DFT results

N12 predicts that Co2Ni8Zn (C2/m) has a density of states within about 0.4 eV of the Fermi level of 1.279 states/eV per atom, a spin polarisation near the Fermi level of -55.67 % and a largest spin moment on one atom of 1.608 μB.